Simulation summary

r2SCAN+rVV10 gives a loss peak (mostly the antisymmetric stretch of H bonded to Mo and Si) in the infrared difference spectrum (after less before, reacting groups only, field normal to the surface, 20 cm-1 line width) of the step Cl* + SiH3* → SiH3Cl (earlier: SiH3Cl dissociates at its bond to Cl) on adsorbate-free Mo(110) (1.1 nm² cell) (remark: such values missed their lab check in r2SCAN+rVV10; the product may have lower forms) a harm. freq. of 1047 cm^-1.
HSE06 ΔSCF on r2SCAN geometries predicts that a Ga atom (with a share of the trapped electrons; neighbours O at 1.84, 1.86 and 1.94 Å; nearest metal In at 2.58 Å; 1.94 Å from the defect) at an O vacancy holding one H (charge -1; as H on metal; the missing O was bonded to 2 In and 2 Ga; nearest metals In at 1.9 Å, Ga at 1.9 Å, Ga at 2.1 Å, In at 2.6 Å and Ga at 3.5 Å) in indium gallium oxide (amorphous, 2 In per 1 Ga) (remark: not checked against measurements; a learned potential made the glass; metals trap two of the electrons, and in HSE06 such forms are almost never as stable as charge +1; without the cell's charged background, about 0.2 eV higher per unit of positive charge) has a Ga 2p chemical shift in binding energy, referenced to the average of all Ga sites in the defect-free film of -0.31 eV.